DFT results

An In-for-Ag substitution (site 1 of 2) in AuAg2Sn (No. 119) (site fraction 1/16) was studied in r²SCAN, where its lattice constant a equals 4.342 Å, its lattice constant c equals 8.130 Å, its mean distance from the doped site to its 12 nearest neighbours equals 3.045 Å and its change in volume per atom equals 1.288 %.
Within HSE, ZnWN2 (No. 194) is found to have a lattice constant a of 2.895 Å, a lattice constant c of 10.76 Å, a density of 11.79 g/cm³, a mean distance to the nearest neighbour of 2.127 Å and a shortest distance between two atoms of 2.109 Å.
Within GGA-PBEsol, a Ni-for-Cu substitution in Sr2Cu2CoO2S2 (No. 139) (site fraction 1/8) is found to have a lattice constant a of 3.807 Å, a lattice constant c of 18.48 Å, a mean distance from the doped site to its 4 nearest neighbours of 2.320 Å and a change in volume per atom of -0.407 %.
An Ag-for-Ni substitution in MnNi2Al4 (No. 166) (site fraction 1/8) was studied in GGA-PBEsol, where its lattice constant a equals 4.070 Å, its lattice constant c equals 19.68 Å, its mean distance from the doped site to its 11 nearest neighbours equals 2.670 Å and its change in volume per atom equals 2.351 %.
AlB3N3As (No. 6) was studied in r²SCAN, where its lattice constant a equals 5.016 Å, its lattice constant b equals 2.691 Å and its lattice constant c equals 6.100 Å.
Within r²SCAN, a Hf-for-Sc substitution in B1 scandium nitride (12.5% Hf substitution) is found to have a lattice constant a of 4.506 Å, a mean distance from the doped site to its 6 nearest neighbours of 2.224 Å and a change in volume per atom of -0.255 %.
In experiments on ZnPS3 (monoclinic, C2/m), the density is 3.18 g/cm³. ZnPS3 (No. 148) was studied in HSE06+D3, where its lattice constant a equals 5.945 Å, its lattice constant c equals 19.70 Å, its density equals 3.181 g/cm³, its mean distance to the nearest neighbour equals 2.124 Å and its mean spacing of the layers equals 6.568 Å.
Within r²SCAN, Cd substituting for V in scheelite-type YVO4 (I41/a) (1 in 4) is found to have a lattice constant a of 5.167 Å, a lattice constant c of 11.28 Å, a mean distance from the doped site to its 4 nearest neighbours of 2.141 Å and a change in volume per atom of 6.127 %.